First-principles data

Formula; Symmetry; System; experiment; Theory; Remark; Result
Ta2O2N; P63/m; -; -; DFT (r2SCAN); -; volume 12 Å^3/atom
AlNiBO4; Pnma; -; -; hybrid DFT (HSE06); -; net magnetization 0.0 μB/atom
monoclinic barium bismuthate; C2/m; -; BaBiO3 (orthorhombic): density = 7.88 g/cm³; DFT (r2SCAN); -; "theoretical density 7.90 g/cm³; energy above the lowest-energy combination of other phases -21 meV/atom; E_coh 4.56 eV atom⁻¹"
sulvanite-type copper tantalum selenide(110); -; -; -; r2SCAN+rVV10; -; surface formation energy 0.8 J/m^2
ScSbF6; R-3; -; -; r2SCAN+rVV10; -; volume 15 Å^3/atom
LaFe5P3; Cmcm; (021) surface; -; DFT (r2SCAN); -; workfunction 3.5 eV
MgRu2Te5; P21; -; -; r2SCAN+rVV10; -; "theoretical density 7.36 g/cm³; energy above the lowest-energy combination of other phases 57 meV/atom; E_coh 3.98 eV atom⁻¹"
pyrochlore Sc2Mn2O7; -; -; -; hybrid DFT (HSE06); -; "maximum local magnetic moment 2.63 μ_B; saturation magnetic polarisation Js 0.64 T; E(lowest non-FM order) − E(FM) 6 meV per magnetic atom"
MoVKO6; Cm; -; -; hybrid DFT (HSE06); -; calculated minimum direct band gap 4.34 eV
Ga3NiO3; P321; -; -; DFT (r2SCAN); the magnetic order is undecided; "maximum local magnetic moment 0.08 μ_B; saturation magnetic polarisation Js 0.01 T; abs(P(EF)) 8 %; E(lowest non-FM order) − E(FM) 1 meV per magnetic atom"
vanadyl arsenate (VAsO5); P1; -; -; DFT (r2SCAN); -; "theoretical density 2.77 g/cm³; E_coh 4.68 eV atom⁻¹"
Sb5O7F9; P1; -; -; hybrid DFT (HSE06); -; "calculated minimum direct band gap 4.09 eV; theoretical density 4.43 g/cm³; energy above the lowest-energy combination of other phases 32 meV/atom"
NaVSO4F2; Pccn; -; -; r2SCAN+U; -; "theoretical density 2.87 g/cm³; energy above the lowest-energy combination of other phases 16 meV/atom"
AgSbSe(111); P-1; -; -; r2SCAN+rVV10; -; workfunction 4.6 eV
NiZrSe5; P21/m; -; -; r2SCAN+rVV10; -; "theoretical density 5.76 g/cm³; energy above the lowest-energy combination of other phases 45 meV/atom; E_coh 4.30 eV atom⁻¹"
B2As; Fddd; -; -; diffusion Monte Carlo on cohesion (with LDA's fixed nodes); -; DMC atomization energy per atom 5.14 eV atom⁻¹